Simulation summary

Q: What does transition-state theory on optB88-vdW//r²SCAN+rVV10 give for the reaction O-[C3H9Si]* + ZrCl4 → O-ZrCl3* + [C3H9Si]Cl at a full inhibitor layer of (dimethylamino)trimethylsilane (bound by SiMe3(NMe2) + H* → SiC3H9* + C2H7N; 2.5 per nm²) on amorphous HfO2 surface bearing 6.7 OH groups per nm² (10 Pa gas pressure, 1.19 nm² cell) (remark: not checked against measurements; one patch of a glass that a learned potential made; with estimated vibrations)?
A: The log10 of the surface reaction rate constant relative to the adsorbed state, k in s⁻¹, T = 250 °C is 2.2.

Task: estimate the rev-vdW-DF2//r²SCAN+rVV10 result for the reaction AlMe2(OiPr) → AlC4H10O* + CH3* (AlMe2(OiPr) = isopropoxodimethylaluminium) at a full inhibitor layer of butanethiol (bound by BuSH → C4H9S* + ½ H2; 6.1 per nm²), less one molecule per cell, on bare W(110) (1.48 nm² cell) (remark: not checked against measurements; the inhibitors move aside, over an unknown barrier; the reference layer relaxed to a lower form).
Answer: reaction energy before product desorption, relative to the separated reactants -0.24 eV

Task: estimate the r²SCAN+rVV10 result for the reaction RuO4 → RuO3* + O* at a full inhibitor layer of methanethiol (bound by MeSH → CH3S* + ½ H2; 6.2 per nm²) on bare (100) face of TiN (surface cell area 1.78 nm²) (remark: not checked against measurements; from a constrained structure, not a true saddle; includes a rearrangement of the surface).
Answer: TS energy relative to separated reactants -5.28 eV and transition-state destabilization by the inhibitor (positive if raised), inhibited minus uninhibited surface at their respective best sites 1.71 eV

Task: estimate the r²SCAN+rVV10 result for the reaction C8H20NSi* → CH2* + C7H18NSi* at a full inhibitor layer of butyl(dimethylamino)dimethylsilane (bound by SiMe2(nBu)(NMe2) → SiC8H20N* + ½ H2; 1.3 per nm²) on bare Cu(111) (1.48 nm² cell) (remark: an unconfirmed saddle; other bonds change too; the saddle may be that of another motion).
Answer: Si–C separation at the saddle point for the bond that breaks 3.07 Å and lower bound for the imaginary normal-mode frequency of the first-order saddle point 40 cm^-1

Q: What does optB88-vdW//r²SCAN+rVV10 give for triisobutylaluminium adsorbed on a full inhibitor layer of (dimethylamino)trimethylsilane (bound by SiMe3(NMe2) → SiC5H14N* + ½ H2; 1.9 per nm²) on clean Ru(0001) surface (surface cell area 1.57 nm²) (remark: not checked against measurements; the inhibitors move aside, over an unknown barrier)?
A: The adsorption energy for molecular (undissociated) adsorption, negative if favorable is -1.30 eV.

Q: What does r²SCAN+rVV10 give for the reaction Cl* + MoOCl4 → MoOCl5* (bound by one of its O in the place of that Cl) on Cl-terminated α-cristobalite SiO2(101) (4.9 Cl/nm²) (surface cell area 1.63 nm²)?
A: The d(Mo–Cl) of the new bond in the product is 2.33 Å and the d(O–Si) of the new bond in the product is 1.64 Å.

Task: estimate the rev-vdW-DF2//r²SCAN+rVV10 result for H2 adsorbed on a full inhibitor layer of (diethylamino)trimethylsilane (bound by SiMe3(NEt2) → C4H10N* + SiC3H9*; 1.3 per nm²) on clean Mo(110) surface (surface cell area 1.54 nm²) (remark: r2SCAN+rVV10 missed its lab check on layers' densities and losses).
Answer: adsorption energy for molecular (undissociated) adsorption, negative if favorable -0.14 eV

Task: estimate the transition-state theory on rev-vdW-DF2//r²SCAN+rVV10 result for tricarbonyl(trimethylenemethane)ruthenium adsorbed on a full inhibitor layer of aniline (bound by aniline → aniline*; 0.9 per nm²) on Al2O3 (amorphous, 7.2 surface F per nm²) (surface cell area 1.11 nm²) (remark: not checked against measurements; one patch of a glass that a learned potential made; the slab has a lower form; with estimated vibrations).
Answer: log10(k_des/s⁻¹) for molecular desorption at 150 °C 12.3